Formula	Symmetry	Theory	Result
Rb3Pr2SmO6	C2/m	r²SCAN shifted to the HSE06 gap	n(589 nm, E ⊥ ab) 1.83; n_a(589 nm) 1.92; refractive index for 589 nm light polarised parallel to the b-axis 1.92
GaSnSbO6	P-31c	r²SCAN shifted to the HSE06 gap	refractive index perpendicular to the c axis at 589 nm 2.02; RI at 589 nm (along c) 1.98